| Crystal | Symmetry | Case | Theory | Remark | Result |
|---|---|---|---|---|---|
| MnFe₃Pt₄Ni₈ | Pmm2, No. 25 | - | PBEsol | - | density of electronic states g(E) within roughly 0.4 eV on either side of the Fermi level 0.894 states/eV per atom; spin polarisation of the electronic states near the Fermi level -35.47 %; maximum spin magnetic moment on a single atom 3.358 Bohr magnetons |
| Y7Sc7Te2Se12 | R3 | far pair | LDA | - | density of electronic states g(E) within roughly 0.4 eV on either side of the Fermi level 0.601 states/eV per atom |
| SrRhCoO₆ | P312, No. 149 | neutral interstitial Co, periodic cell with 27 atoms | TM | doubtful: the average over energy may be far from the value at the Fermi level itself, and can even change the other way | density of electronic states g(E) within roughly 0.4 eV on either side of the Fermi level 0.590 states/eV per atom; spin polarisation of the electronic states near the Fermi level -16.95 % |
| NaCl-type InAs | - | - | PBEsol | - | density of electronic states g(E) within roughly 0.4 eV on either side of the Fermi level 0.496 states/eV per atom |
| WMoCrC₃ | P6̄, No. 174 | Ti on the Cr site, site fraction 1/6 | HSE06 | - | density of electronic states g(E) within roughly 0.4 eV on either side of the Fermi level 0.232 states/eV per atom |
| TaWGe | P31m, No. 157 | - | LDA | - | density of electronic states g(E) within roughly 0.4 eV on either side of the Fermi level 0.421 states/eV per atom |
| MnGaGe | P4/nmm | Pt substituting for Ga, 1 in 8 | r2SCAN | - | density of electronic states g(E) within roughly 0.4 eV on either side of the Fermi level 0.445 states/eV per atom; spin polarisation of the electronic states near the Fermi level 7.11 %; total magnetic moment per cell 19.41 Bohr magnetons; maximum spin magnetic moment on a single atom 2.714 Bohr magnetons |
| Hf₆VBi₂ | P31m, No. 157 | Cd on the Bi site, site fraction 1/6 | HSE06 | - | density of electronic states g(E) within roughly 0.4 eV on either side of the Fermi level 0.573 states/eV per atom |
| Ag₁₄InSn | P4/mmm, No. 123 | neutral Ag vacancy (site 5 of 5), periodic cell with 32 atoms | r²SCAN+rVV10 | - | density of electronic states g(E) within roughly 0.4 eV on either side of the Fermi level 0.279 states/eV per atom |
| MoCu₂Ru₂Ni₃ | Pmm2, No. 25 | - | r2SCAN | - | density of electronic states g(E) within roughly 0.4 eV on either side of the Fermi level 1.062 states/eV per atom; G_H 72.14 GPa; polycrystalline Young's modulus (Hill) 196.2 GPa; MoRu₄Ni₃–MoCu₄Ni₃ mixing energy (Pmm2 endmembers as reference) 36.91 meV/atom; polycrystalline Poisson's ratio ν (Hill average) 0.360; polycrystalline longitudinal elastic wave velocity v_l 5.694 km/s |
| Ti₃Fe | Cmcm, No. 63 | neutral Ti vacancy (15-fold site), periodic cell with 24 atoms | HSE12s | - | density of electronic states g(E) within roughly 0.4 eV on either side of the Fermi level 0.798 states/eV per atom |
| CoAl₂ | P4/mmm, No. 123 | Zn on the Al site, site fraction 1/16 | PBEsol | - | density of electronic states g(E) within roughly 0.4 eV on either side of the Fermi level 0.441 states/eV per atom |